Within HSE, triclinic MoO10Si2W in P-1 (remark: doubtful: the cell and its end members may not have kept one structure) is found to have a ΔH_mix relative to SiWO5 (C2/c) and SiMoO5 (C2/c) of 0.485 meV per atom.